Calculated properties

crystal; symmetry; method; remark; enthalpy of mixing ΔH_mix from the P-3m1 end members MgBr2 and MgI2 [meV per atom]
Mg4I7Br; P3m1; r2SCAN+rVV10; doubtful: it includes the strain energy of another functional's geometry; 7.057